DFT results

| crystal | system | functional | N-F bond length [Å] | N-N distance [Å] |
|---|---|---|---|---|
| gaseous N2F2 | name: difluorodiazene | ωB97X-D3(BJ) | 1.372 | 1.211 |